{"compound": "NH3 on Mo(110) with 1.1 preadsorbed C6H6 per nm²", "system": "supercell area of 1.75 nm²", "method": "r2SCAN+rVV10//rev-vdW-DF2", "remark": "the same calculation in rev-vdW-DF2 missed its lab check on clean surfaces", "adsorption energy (negative if bound) [eV]": -1.11}
{"compound": "the reactant complex of the gas-phase protolysis MoCl4 + HN(CH3)2 → Mo(N(CH3)2)Cl3 + HCl", "system": "triplet", "method": "ωB97X-D3(BJ)", "H-Cl distance (bond that the reaction forms) [Å]": 2.97, "H-Cl Mayer bond order (bond that the reaction forms)": 0.00}
{"compound": "F on O's site in amorphous In-Ga oxide (In:Ga = 1:1)", "system": "charge -1, as a fluoride ion, with two electrons trapped near it, with F bonded to Ga at 1.85 Å, In at 2.26 Å", "method": "r2SCAN", "remark": "a learned potential made the glass; in a larger cell the conduction band may take its electrons", "highest harmonic wavenumber of the defect's atoms, with the host held [cm-1]": 478, "Bader charge of that F [e]": -0.80}
{"compound": "amorphous InGaZnO4 with a low mass density of 4.75 g cm⁻³", "system": "O atom (bonded to 2 In, 1 Ga and 1 Zn; 3.60 Å from the defect) at interstitial H (charge +1; as a hydroxyl; nearest metals Zn at 2.5 Å, Ga at 2.6 Å, Zn at 2.6 Å, In at 2.6 Å and In at 2.8 Å)", "method": "r2SCAN", "remark": "not checked against measurements; a learned potential made the glass; without the cell's charged background, about 0.2 eV higher per unit of positive charge; with the core hole its sign may differ", "initial-state O 1s binding-energy shift (relative to its element's mean in the defect-free film) [eV]": 0.31, "initial-state O 1s binding-energy shift (relative to the same atom without the defect) [eV]": 0.35}
{"compound": "AlH(CH3)I adsorbed on Al-terminated Al3Ti(110)", "method": "rev-vdW-DF2", "Al-H bond length within the adsorbate [Å]": 1.83, "Al-I bond length within the adsorbate [Å]": 2.88}
{"compound": "amorphous In-Ga-Zn oxide (In:Ga:Zn = 1:1:4)", "system": "Zn atom (bonded to 4 O; 3.54 Å from the defect) at an O vacancy (charge +2; the missing O was bonded to 2 In, 1 Ga and 1 Zn; nearest metals In at 1.9 Å, Zn at 2.0 Å, Ga at 2.4 Å, In at 2.6 Å and Zn at 3.2 Å)", "method": "LAK on r2SCAN geometries", "remark": "such values missed their lab check; a learned potential made the glass", "quadrupole coupling C_Q of ⁶⁷Zn [MHz]": -21.5}
{"compound": "Ba–Ir pair (neutral atoms, isolated)", "system": "energetically most favorable electronic state identified", "method": "scalar-relativistic r2SCAN", "highest occupied orbital energy (0.9 Å apart) [eV]": -2.77, "highest occupied orbital energy (1 Å apart) [eV]": -2.78, "highest occupied orbital energy (1.1 Å apart) [eV]": -2.76, "highest occupied orbital energy (1.2 Å apart) [eV]": -2.76, "highest occupied orbital energy (1.3 Å apart) [eV]": -2.80, "highest occupied orbital energy (1.4 Å apart) [eV]": -2.87}
{"compound": "bare m-ZrO2(-111) surface", "system": "ordered monolayer of the amine C8H19N (R-NH2 → RNH2*, R = octyl), coverage 4.51 molecules nm⁻², 2 per surface cell", "method": "optB88-vdW on rev-vdW-DF2 geometries", "remark": "this kind of calculation missed its lab check; such changes were mostly too negative", "change in work function on coating (the step in the vacuum level, with no band bending) [eV]": -2.48}